Calculated properties

According to r2SCAN, IrAu4Zn5 (#38) has a theoretical density of 14.27 g/cc, an energy above the convex hull of competing phases of 4 meV/atom, a crystal binding energy relative to isolated atoms of 3.04 eV atom⁻¹ and a density of states at the Fermi energy of 0.27 per eV per atom.

According to r2SCAN+rVV10, CsAu3TiS4 (#215) has a theoretical density of 6.31 g/cc, an energy above the convex hull of competing phases of 222 meV/atom and a crystal binding energy relative to isolated atoms of 3.90 eV atom⁻¹.

According to r2SCAN, CaThTa2O8 (#3) has a theoretical density of 8.12 g/cc and a crystal binding energy relative to isolated atoms of 7.38 eV atom⁻¹.

According to r2SCAN+rVV10, MnFeO3(OH) (P2) has a theoretical density of 4.94 g/cc and a crystal binding energy relative to isolated atoms of 4.88 eV atom⁻¹.

At the r2SCAN level, zircon-type samarium arsenate shows a theoretical density of 5.78 g/cc and an energy above the convex hull of competing phases of -257 meV/atom.

According to PBE, CsBa2TaW2O8N2 (P4/mmm) has a theoretical density of 7.12 g/cc, an energy above the convex hull of competing phases of 85 meV/atom and a crystal binding energy relative to isolated atoms of 6.25 eV atom⁻¹.

According to r2SCAN+rVV10, BaPd2SbF (#129) has a theoretical density of 7.17 g/cc, a crystal binding energy relative to isolated atoms of 4.37 eV atom⁻¹ and a density of states at the Fermi energy of 0.254 per eV per atom.

According to PBEsol, RaTe2 (#15) has a theoretical density of 6.39 g/cc.

According to r2SCAN+rVV10, PdTl2Pb (I4/mcm) has a theoretical density of 12.06 g/cc, an energy above the convex hull of competing phases of 36 meV/atom, a crystal binding energy relative to isolated atoms of 3.18 eV atom⁻¹ and a density of states at the Fermi energy of 0.41 per eV per atom.

At the r2SCAN level, U2ScRh5B2 (#127) shows a theoretical density of 11.50 g/cc, an energy above the convex hull of competing phases of 126 meV/atom, a crystal binding energy relative to isolated atoms of 6.11 eV atom⁻¹ and a density of states at the Fermi energy of 0.89 per eV per atom.

According to r2SCAN, Ba8YNi (#164) has a theoretical density of 3.77 g/cc, a crystal binding energy relative to isolated atoms of 2.55 eV atom⁻¹ and a density of states at the Fermi energy of 0.67 per eV per atom.

According to r2SCAN, RbMgCoF6 (#74) has a theoretical density of 3.77 g/cc, an energy above the convex hull of competing phases of 19 meV/atom and a crystal binding energy relative to isolated atoms of 4.34 eV atom⁻¹.